The Cd_{Nb} defect in NbC (space group No. 225) was studied in PBEsol on r²SCAN geometries (remark: not checked against measurements; the ideal crystal is unstable in this method), where its solution energy of Cd relative to bulk Cd and bulk Nb equals 5.59 eV.

The H_{i} defect in HfB2 (space group No. 191) (most stable site, H next to 1 B, H taken from H2 gas) was studied in RPBE on rescaled r²SCAN geometries (remark: not checked against measurements), where its solution energy E_sol excluding zero-point energy equals 1.81 eV and its ZPE-corrected solution energy (ZPE from r2SCAN) equals 1.94 eV.